Task: estimate the r²SCAN+D3(BJ) result for AuWHf2 in Cmmm, #65.
Answer: D(E) averaged from about 0.4 eV below to about 0.4 eV above EF 0.717 states/eV per atom

Task: estimate the DFT-HSE06 result for Cu2Ni in P-3m1, #164 (uniaxial strain ∥ [11-20]: +0.75%).
Answer: calculated band-gap energy 0.0 eV

Q: What does DFT-r2SCAN give for AlGaZn2 in C2/m, #12 (at a pressure of 16 GPa)?
A: The unit-cell parameter a is 8.856 Å, the length of lattice vector b is 2.684 Å, the cell parameter along the c axis is 4.603 Å, the mass density is 7.006 g/cm^3, the mean nearest-neighbour distance is 2.648 Å and the min. Al–1NN distance is 2.658 Å.

Q: What does revTPSS give for W4La2SiGe3C2 in I4mm, #107?
A: The D(E) averaged from about 0.4 eV below to about 0.4 eV above EF is 0.450 states/eV per atom.

Q: What does DFT-PBEsol give for Sn2BaRb2Te4 in C2/m, #12?
A: The θD from the mean sound velocity is 138.6 K.

Task: estimate the rVV10 result for TiCu2Cl6 in R3, #146.
Answer: modulus of rigidity (Hill average) 8.20 GPa, polycrystalline Young's modulus (Hill) 21.78 GPa, C11 40.93 GPa, C12 20.29 GPa and C13 9.25 GPa

Task: estimate the DD-r²SCANH result for ZnLi2SiS4 in I-4, #82.
Answer: calculated minimum vertical band gap 5.298 eV

Task: estimate the PET-OMat-S (machine-learned potential) result for ScSi2NbO8 in I-4m2.
Answer: modulus of rigidity (Hill average) 98.45 GPa, polycrystalline Young's modulus (Hill) 254.9 GPa, C11 370.5 GPa, C12 67.93 GPa, C13 142.4 GPa and C33 444.9 GPa

Task: estimate the r²SCAN+D3(BJ)-ATM result for BaCl4 in P-1, #2 (remark: doubtful).
Answer: effective mass of electrons 1.72 mₑ

Q: What does DFT-HSE06 give for V10InGa in C2/m (+1% biaxial strain in the (100) plane)?
A: The volume is 14 Å³/atom.

Task: estimate the MACE-MPA-0 (machine-learned potential) result for ZnMn3C in Pm-3m, #221 (-2.4% (110) biaxial strain).
Answer: volume 11 Å³/atom

Q: What does optB86b-vdW give for ZrNbAl4 in F-43m (+1% biaxial strain in the (001) plane, other dimensions held)?
A: The D(E) averaged from about 0.2 eV below to about 0.2 eV above EF is 0.396 states/eV per atom, the E_strain is 3.234 meV atom⁻¹ and the average of the two in-plane principal stresses (tension taken as positive) is 3.085 GPa.

Q: What does r²SCAN+rVV10 give for Hf3Se4Te2 in C2/m?
A: The calculated band-gap energy is 0.2 eV.

Task: estimate the HISS result for MoSi2 (molybdenum disilicide) in P4/mmm, #123.
Answer: D(E) averaged from about 0.2 eV below to about 0.2 eV above EF 0.500 states/eV per atom

Task: estimate the DFT-PBEsol result for TiHf3O8 in Immm, #71 (fixed Hf3SiO8 cell) (remark: without LO-TO splitting).
Answer: ω_max(Γ) 863 cm⁻¹

Q: What does DFT-r2SCAN give for SrK2GeCl6 in R3, #146?
A: The static εr is 13.